DFT results

DFT (r2SCAN) run on CdSnAs2 [R-3m] finished: mean density of states in a window of roughly ±0.2 eV centred on EF = 0.534 states/eV per atom, mean Fermi velocity ⟨vF⟩ = 7.299 10⁵ m/s, G_VRH = 29.92 GPa, VRH Young's modulus = 78.83 GPa, total-energy difference E − E_I4̄2d = 172.0 meV atom⁻¹, VRH Poisson's ratio = 0.317; vs experiment: CdSnAs2 (I-42d): Young's modulus 75 GPa